| compound | case | method | remark | mean effective coordination number of Si | mean bond length of Si [Å] | mean Bader charge of Si [e] | mean change in the bond vectors far from the dopants [Å] |
|---|---|---|---|---|---|---|---|
| a free-standing (010) film of 6 cation layers cut from polar orthorhombic (Pca21) Hf0.5Zr0.5O2 | polar axis c, Hf and Zr in alternate planes, 2×1 cell, bare, doped with 1 Si for Hf per 53 Å² cell, dopants in the second cation layer | r2SCAN+rVV10 | not checked against measurements | 4.8 | 1.713 | 3.22 | 0.04 |